crystal & symmetry & method & result \\
\hline
BaCaFe$_{4}$O$_{7}$ & Cc & HSE06 & sizes of the largest moments within atomic spheres (Fe) 3.74 μB; sizes of the largest moments within atomic spheres (O) 0.25 μB \\
ThHg$_{2}$ & P6$_{3}$/mmc & r2SCAN & mean Bader basin volume (Th) 24.7 Å³; mean Bader basin volume (Hg) 26.4 Å³ \\
CsTlSeO$_{3}$ & P-3m1 & r2SCAN & electron density of states mass 0.54 m_e; effective density of conduction states at 300 K 1e+19 per cm³; distance to the next conduction band 0.29 eV; hole mass 1.4 m_e; hole density of states mass 2.3 m_e; effective density of valence states at 300 K 8.7e+19 per cm³ \\
BiCdFeO$_{4}$ & Cmcm & r²SCAN+U & formation energy -1.38 eV/atom \\
TcOF$_{2}$ & Pnna & r2SCAN & distance to the next valence band of its spin 0.00 eV \\
Zr$_{2}$GaSb$_{3}$ & P-4m2 & r2SCAN & states at Fermi level with spin-orbit coupling 0.34 per eV per atom \\
In$_{2}$Ga$_{3}$P$_{3}$S$_{3}$ & Pmm2 & r²SCAN shifted to the HSE06 gap & refractive index at 589 nm (along a) 2.84; refractive index at 589 nm (along b) 2.85; refractive index at 589 nm (along c) 2.85 \\
LaIrSn$_{3}$ & Pmn2$_{1}$ & r2SCAN & mean Bader charge (La) 1.50 e; mean Bader charge (Ir) -1.44 e; mean Bader charge (Sn) -0.02 e \\